Computed values

r2SCAN gives Ca6Cu6As3PSb2 (P-6) an energy of mixing from Ca3Cu3As2Sb and Ca3Cu3P2Sb in the P-62m structure of 0.198 meV/atom.
PBEsol gives hexagonal Ca3Cu3AsPSb (P-62c) an energy of mixing from Ca3Cu3As2Sb and Ca3Cu3P2Sb in the P-62m structure of 1.088 meV/atom.